O vacancy with added Cl near the Al₂O₃/Si(001) interface, 0.2 Å into amorphous Al₂O₃ from interface 1, the upper Si(001) face against Al₂O₃
functional: r2SCAN
remark: one site in one model; not checked against measurements
E(products) − E(reactants) for passivation by atom exchange with molecular Cl₂, with ε_F at silicon midgap: -0.49 eV
E(products) − E(reactants) for passivation by HCl yielding 1/2 H₂, with ε_F at silicon midgap: 0.48 eV

regular near-interface Si-Si bond in SiO₂/Si(001) after Cl addition (model 2), depth in Si = 1.9 Å, relative to interface 1
functional: HISS
remark: one site in one model; the defect moves or rebonds away from this site; its rebonding leaves an atom further out short of a bond; not checked against measurements
E(products) − E(reactants) for passivation by atom exchange with molecular Cl₂, with ε_F at silicon midgap: -0.39 eV
E(products) − E(reactants) for passivation by HCl yielding 1/2 H₂, with ε_F at silicon midgap: 0.62 eV